According to r²SCAN, the (10-10) surface of WC-type VN (space group P-6m2) has a specific surface energy of 3.49 J/m².
At the r²SCAN level, the (100) surface of niobium gallium carbide Nb4Ga2C (space group Fd-3m) shows a specific surface energy of 2.53 J/m².
According to r²SCAN, the (11-1) surface of La4B2N5 (space group C2/m) has a specific surface energy of 1.28 J/m².
According to r²SCAN, the (11-23) surface of zirconium iron silicide Zr2Fe3Si (space group P63/mmc) has a specific surface energy of 2.43 J/m².
According to r²SCAN, the (010) surface of praseodymium aluminum germanide Pr2Al2Ge (space group Cmcm) has a specific surface energy of 0.68 J/m².
According to r2SCAN+rVV10, a (213)-oriented intermetallic MgSnBi2 surface (space group I-42d) has a specific surface energy of 0.55 J/m².
At the r²SCAN level, the (001) surface of iridarsenite (IrAs2) (space group P21/c) shows a specific surface energy of 1.32 J/m².
At the r²SCAN level, the (110) surface of Ta3In (space group P4/mmm) shows a specific surface energy of 2.07 J/m².
At the r²SCAN level, a (10-12)-oriented C14 TiMn2 surface shows a specific surface energy of 2.31 J/m².
At the r²SCAN level, a (111)-oriented Ba3Pb2(BO3)3Br surface (space group C2221) (remark: perhaps lowered by a distortion) shows a specific surface energy of 0.60 J/m².
According to r²SCAN, a (150)-oriented beta-MoB surface (space group Cmcm) has a specific surface energy of 3.03 J/m².
At the r²SCAN level, the (112) surface of Ni6CuAl (space group P4/mmm) shows a specific surface energy of 2.03 J/m².
According to r²SCAN, the (100) surface of barium copper antimonide BaCu2Sb2 (space group P4/nmm) has a specific surface energy of 0.63 J/m².
According to r²SCAN, a (2-1-13)-oriented Sr3GeN3 surface (space group R-3) has a specific surface energy of 0.86 J/m².
At the r²SCAN level, the (10-10) surface of vanadium chromium gallium carbide VCr3Ga2C2 (space group P3m1) (non-spin-polarized) shows a specific surface energy of 1.91 J/m².
According to r²SCAN, the (01-11) surface of yttrium bismuth scandium nitride Y8BiSc18N27 (space group P-3m1) (remark: may be polar) has a specific surface energy of 1.64 J/m².